Simulation summary

Within HSE06, Zr5TaAsN5 [No. 8] (pair in the close arrangement) is found to have a mean density of states in a window of roughly ±0.4 eV centred on EF of 0.273 states/eV per atom.

Within LDA, Ag5Al7 [No. 65] is found to have a mean density of states in a window of roughly ±0.4 eV centred on EF of 0.315 states/eV per atom.

Co5Ni4Ag3 [Cm] was studied in EAM (force field), where its V/N equals 12.8 Å3/atom.

Within rev-vdW-DF2, the (100) surface of La2Ru2Al [Immm] (8.0 Å film) is found to have a workfunction of 3.26 eV.

Within r2SCAN, the point defect As_Sn in cubic Ca2Sn (on 1 of 8 sublattice sites) (remark: doubtful: the moment doesn't fit the electron count, so bands are partly filled on this k-mesh) is found to have a net μ_spin per cell of 0.778 μB and a maximum spin magnetic moment on a single atom of 0.020 μB.

The point defect Bi_Pd in SrPdPt2O6 [No. 65] (on 1 of 4 sublattice sites) was studied in AK13, where its calculated widest DOS gap near the Fermi level EF equals 0.279 eV.

The point defect Ge_Sb in SrRu4Sb12 [No. 204] (on 1 of 24 sublattice sites) was studied in r2SCAN, where its substitution energy equals 0.78 eV.

The point defect Re_Nb in orthorhombic perovskite KNbO3 (on 1 of 6 sublattice sites) was studied in PBEsol, where its calculated widest DOS gap near the Fermi level EF equals 1.286 eV and its calculated HOMO-LUMO gap equals 0.000 eV.

SrFeCoSi2(100) surface [No. 119] (11.9 Å slab) was studied in PBEsol, where its average nearest-neighbor distance equals 2.401 Å, its film thickness t from the outermost nuclear positions equals 10.29 Å and its closest atom–atom distance equals 2.186 Å.

Within BLYP, Rh4LiSn7 [No. 1] (intermediate pair) (remark: doubtful: it includes the strain energy of another functional's geometry) is found to have an E_int of the pair (< 0 for attraction) of 0.042 eV.

Within r2SCAN+D3(BJ)+SOC, ZnSb2(001) surface [No. 14] (12.9 Å slab) (remark: doubtful: it includes the strain energy of another functional's geometry) is found to have a surface energy γ of 0.62 J m⁻².

KScTi2O6(001) surface [No. 15] (5.9 Å slab) was studied in PBEsol, where its surface energy γ equals 0.46 J m⁻².

Sr4SiGe3F4 [Pm] was studied in HSE06, where its calculated VBM–CBM gap equals 1.22 eV.

Within TASK, the neutral point defect Te_i in Pb3SeTe2 [No. 2] (24-atom supercell) is found to have a calculated widest DOS gap near the Fermi level EF of 0.991 eV and a calculated HOMO-LUMO gap of 0.991 eV.

Within SOGGA, Zr2Ni2Sn(100) surface [No. 136] (10.5 Å slab) is found to have a mean density of states in a window of roughly ±0.2 eV centred on EF of 0.760 states/eV per atom.

Within LDA, Cd substituting for Cu in MgCu2SiS4 [Pmn21] (1 in 8) (remark: doubtful: it includes the strain energy of another functional's geometry) is found to have a substitution energy of 1.78 eV.

Within MACE-MPA-0 (machine-learned potential), Fe5Co2 [No. 166] is found to have a lowest q = 0 optical phonon frequency ν_opt (minus sign if imaginary) of 173.7 cm⁻¹.

Within WC, the neutral point defect Tl_i in CsTlBr2 [No. 166] (pure-element reservoirs, 28-atom supercell) (remark: doubtful: it includes the strain energy of another functional's geometry) is found to have a formation energy of 1.41 eV.

The point defect C_B in a sheet of BSe (on 1 of 32 sublattice sites) was studied in r2SCAN (remark: doubtful: the moment doesn't fit the electron count, so bands are partly filled on this k-mesh), where its calculated widest DOS gap near the Fermi level EF equals 2.110 eV and its calculated HOMO-LUMO gap equals 0.000 eV.

The point defect Mg_Co in Heusler FeCo2Ge [No. 225] (6.25% Mg-doped) was studied in PBEsol, where its a equals 5.683 Å, its doped-site bond distance d_avg, averaged over the 8 nearest neighbours equals 2.549 Å and its relative change in mean atomic volume equals 1.782 %.

TlCuBiCl6(100) surface [No. 5] (10.4 Å slab) was studied in r2SCAN+rVV10, where its magnetic moment equals 0.11 μB/atom.

The neutral point defect Ag_Mo in MoPt2Ag [No. 123] (pure-element reservoirs, 32-atom supercell) was studied in PBEsol, where its formation energy equals 1.94 eV.

The (100) surface of Cu2HfS3 [P21/m] (12.1 Å film) was studied in SOGGA, where its electron affinity χ equals 4.31 eV.

Within BLYP, Sr3SiO5 [No. 130] (remark: doubtful: it includes the strain energy of another functional's geometry) is found to have an E_f of -3.22 eV/atom.